{"formula": "In4Mg2Zr", "sg": "No. 139", "xc": "r2SCAN+rVV10", "volume [Å³ per atom]": 23.8}
{"formula": "InSb3Te6", "sg": "No. 11", "xc": "HSE06+D3", "volume [Å³ per atom]": 31.4}
{"formula": "Hg2N8Ti9Zn2", "sg": "No. 166", "case": "nonmagnetic calculation", "xc": "DFT-r2SCAN", "volume [Å³ per atom]": 11.5}
{"formula": "ClMgNd2O5Y", "sg": "No. 14", "xc": "r2SCAN+rVV10", "volume [Å³ per atom]": 14.6}